DFT results

Calculations on a single F-for-O substitution in amorphous-phase InGaZnO4 (at an O site originally bonded to Ga at 1.83 Å, Ga at 1.85 Å, Zn at 1.96 Å) with HISS (remark: a learned potential made the glass; not checked against measurements; one site in one model; the ion has left its site, so it's more like an interstitial near a neutral vacancy) yield a transition level below conduction band (+1/-1) of -0.34 eV.
With hybrid DFT (HSE06), we obtain for a single N-for-O substitution in amorphous-phase Ga2O3 (at an O site originally bonded to Ga at 1.83 Å, Ga at 1.91 Å, Ga at 1.92 Å) (remark: a learned potential made the glass; not checked against measurements, and a related check on crystals missed; a single hole may be bound too weakly; one site in one model) a transition level below conduction band (+1/0) of 2.10 eV, a transition level below conduction band (0/-1) of 1.41 eV, a transition level above valence band (+1/0) of 1.33 eV and a transition level above valence band (0/-1) of 2.02 eV.